Crystal & System & Functional & Remark & Result \\
\hline
gas-phase reaction BiH2(iBu) → BiH + isobutane & - & r2SCAN-D4//PBE0-D3(BJ) & not checked against measurements; spin-orbit coupling is treated only roughly & reaction enthalpy at 298 K -28.1 kJ mol⁻¹ \\
the gas-phase ligand exchange TiF4 + SiH2Cl2 → TiHF3 + SiHCl2F & - & ωB97M-V//ωB97X-D3(BJ) & not checked against measurements & enthalpy of reaction at 298 K 45.2 kJ mol⁻¹; ΔG$_{rxn}$ (100 °C, 1 bar) 38.9 kJ mol⁻¹; ΔG$_{rxn}$ (200 °C, 1 bar) 37.1 kJ mol⁻¹; ΔG$_{rxn}$ (300 °C, 1 bar) 35.3 kJ mol⁻¹; ΔG$_{rxn}$ (400 °C, 1 bar) 33.5 kJ mol⁻¹ \\
gas-phase reaction La(NiPr2)3 → LaH(NiPr2)2 + iPrN=CMe2 & - & ωB97M(2)//PBE0-D3(BJ) & not checked against measurements & reaction enthalpy at 298 K 182.4 kJ mol⁻¹ \\
gas-phase reaction PH2(OMe) → PH3 + HCHO & - & r2SCAN-D4//PBE0-D3(BJ) & not checked against measurements & reaction enthalpy at 298 K 84.4 kJ mol⁻¹ \\
gas-phase reaction Pt(CH3)2(CO)2 → Pt(CH3)(CO)2 + CH3 & - & CCSD(T)//PBE0-D3(BJ) & not checked against measurements & reaction enthalpy at 298 K 276.6 kJ mol⁻¹ \\
gas-phase ligand-exchange reaction Rh(CH$_2$CHCH$_2$)(CO)$_2$ + SiH$_3$N(CH$_3$)$_2$ → Rh(N(CH$_3$)$_2$)(CO)$_2$ + SiH$_3$CH$_2$CHCH$_2$ & - & r2SCAN-D4//ωB97X-D3(BJ) & not checked against measurements & enthalpy of reaction at 298 K 127.4 kJ mol⁻¹ \\
the gas-phase reaction SiBr3CH3 → SiBr3 + CH3 & - & rev-vdW-DF2//PBE0-D3(BJ) & not checked against measurements & reaction enthalpy at 298 K 351.0 kJ mol⁻¹ \\
gas-phase reaction CFCOH → CFCO + H & - & ωB97M(2)//PBE0-D3(BJ) & - & reaction enthalpy at 298 K 276.2 kJ mol⁻¹ \\
the gas-phase ligand exchange Ti(CH3)Cl3 + Al(CH3)3 → Ti(CH3)2Cl2 + Al(CH3)2Cl & - & PW6B95-D3(BJ)//ωB97X-D3(BJ) & not checked against measurements & enthalpy of reaction at 298 K 3.8 kJ mol⁻¹ \\
the gas-phase reaction BEt3 → BHEt2 + C2H4 & - & ωB97M-V//PBE0-D3(BJ) & not checked against measurements & reaction enthalpy at 298 K 138.9 kJ mol⁻¹; reaction Gibbs energy, Δ$_r$G, at T = 298 K and p = 1 bar 88 kJ mol⁻¹; reaction Gibbs energy, Δ$_r$G, at T = 500 K and p = 1 bar 53 kJ mol⁻¹; reaction Gibbs energy, Δ$_r$G, at T = 700 K and p = 1 bar 18 kJ mol⁻¹ \\
gas-phase reaction RhBr3 + SiH4 → RhHBr2 + SiH3Br & - & ωB97M-V//PBE0-D3(BJ) & not checked against measurements; a ground state's spin is unsure & reaction enthalpy at 298 K -65.2 kJ mol⁻¹; reaction Gibbs energy, Δ$_r$G, at T = 298 K and p = 1 bar -73 kJ mol⁻¹; reaction Gibbs energy, Δ$_r$G, at T = 500 K and p = 1 bar -80 kJ mol⁻¹; reaction Gibbs energy, Δ$_r$G, at T = 700 K and p = 1 bar -87 kJ mol⁻¹ \\
gas-phase reaction SiF3I → SiF3 + I & - & rev-vdW-DF2//PBE0-D3(BJ) & - & reaction enthalpy at 298 K 310.4 kJ mol⁻¹ \\
gas-phase reaction AlBr2Cl → AlBr2 + Cl & - & RPBE//PBE0-D3(BJ) & not checked against measurements & reaction enthalpy at 298 K 432.2 kJ mol⁻¹ \\
the gas-phase reaction GaMe2(NHiPr) → GaMe2(NH2) + propene & - & ωB97M-V//PBE0-D3(BJ) & not checked against measurements & reaction enthalpy at 298 K 65.0 kJ mol⁻¹; reaction Gibbs energy, Δ$_r$G, at T = 298 K and p = 1 bar 11 kJ mol⁻¹; reaction Gibbs energy, Δ$_r$G, at T = 500 K and p = 1 bar -27 kJ mol⁻¹; reaction Gibbs energy, Δ$_r$G, at T = 700 K and p = 1 bar -66 kJ mol⁻¹ \\
gas-phase reaction Co(acac)3 + H2 → CoH(acac)2 + Hacac & acac: acetylacetonato & PBE0-D3(BJ) & not checked against measurements & reaction enthalpy at 298 K 82.1 kJ mol⁻¹; entropy of reaction, ΔS$_{rxn}$ (T = 298 K, P = 1 bar) 99 J/(mol K) \\
gas-phase reaction La(dmap)3 + H2O → La(OH)(dmap)2 + Hdmap & dmap: 1-dimethylamino-2-propoxo & ωB97M-V//PBE0-D3(BJ) & not checked against measurements & reaction enthalpy at 298 K 48.2 kJ mol⁻¹; reaction Gibbs energy, Δ$_r$G, at T = 298 K and p = 1 bar 31 kJ mol⁻¹; reaction Gibbs energy, Δ$_r$G, at T = 500 K and p = 1 bar 18 kJ mol⁻¹; reaction Gibbs energy, Δ$_r$G, at T = 700 K and p = 1 bar 5 kJ mol⁻¹ \\
gas-phase reaction Sn(hmds)2 + NH3 → Sn(NH2)(hmds) + SiMe3(NHSiMe3) & hmds: bis(trimethylsilyl)amido & PBE0-D3(BJ) & not checked against measurements & reaction enthalpy at 298 K 5.7 kJ mol⁻¹; entropy of reaction, ΔS$_{rxn}$ (T = 298 K, P = 1 bar) 84 J/(mol K) \\
gas-phase reaction CH3CH2SH + cyclo[NHSiH2NHSiH2] → CH3CH2SSiH2NHSiH2NH2 & second reactant: a molecular model of a silazane ring of two Si; surface modeled: silicon nitride & PW6B95-D3(BJ)//ωB97X-D3(BJ) & not checked against measurements; a structure keeps a stray imaginary mode & enthalpy of reaction at 298 K -87.2 kJ mol⁻¹ \\
gas-phase reaction Mo((CH3)3CN)2Cl2 → Mo(CH3C(CH3)N)((CH3)3CN)Cl2 + CH3 & - & optB88-vdW//PBE0-D3(BJ) & not checked against measurements & reaction enthalpy at 298 K 249.6 kJ mol⁻¹ \\
gas-phase reaction Ca(OMe)2 → CaH(OMe) + HCHO & - & ωB97M(2)//PBE0-D3(BJ) & not checked against measurements & reaction enthalpy at 298 K 244.9 kJ mol⁻¹ \\
gas-phase ligand-exchange reaction NbCl$_5$ + SiH$_3$N(CH$_3$)$_2$ → Nb(N(CH$_3$)$_2$)Cl$_4$ + SiH$_3$Cl & - & PW6B95-D3(BJ)//ωB97X-D3(BJ) & not checked against measurements & enthalpy of reaction at 298 K -45.2 kJ mol⁻¹ \\
gas-phase reaction CH2C(OH)CHCO → CH2CCCO + H2O & - & PBE0-D3(BJ) & not checked against measurements & reaction enthalpy at 298 K 142.2 kJ mol⁻¹; ΔS$_{reaction}$ (T = 298 K, P = 1 bar) 158 J/(mol K) \\
the gas-phase reaction In(iPr-fmd)3 + H2O → In(OH)(iPr-fmd)2 + HiPr-fmd & iPr-fmd: N,N'-diisopropylformamidinato & ωB97M(2)//PBE0-D3(BJ) & not checked against measurements & reaction enthalpy at 298 K 55.4 kJ mol⁻¹ \\
the gas-phase reaction RuCl3 → RuCl2 + Cl & - & ωB97M(2)//PBE0-D3(BJ) & not checked against measurements; spin-orbit coupling is treated only roughly & reaction enthalpy at 298 K 240.1 kJ mol⁻¹ \\